Computed values

delafossite AgAlO2 [R-3m] | HSE06 hybrid DFT (remark: or more) | smallest HSE06-calculated vertical energy difference between the electron band and the next band near the CB edge 3 eV
Ca2ZrTiGe2O10 [P-1] | the study of doping limits (r²SCAN, against HSE06's band edges) | CBM energy minus n-type Fermi-level pinning energy 0.68 eV | VBM-referenced Fermi energy at the hole-doping limit 1.68 eV